Calculated properties

When Cl substituting for O (2-fold site) in KN2O2SF5 (P21/m) (1 in 8) is calculated with DFT-LDA, the net spin moment of the cell is 1 μB and the largest spin moment on one atom is 0.344 μB.

We ran HSE06 hybrid DFT on the point defect Os(Fe) (site 1 of 2) in orthorhombic ferroferric oxide (Fe3O4) (Cmcm) (substitution level 1/18) (remark: not the ground state; doubtful) and found that its net spin moment of the cell is 76 μB and its largest spin moment on one atom is 4.129 μB.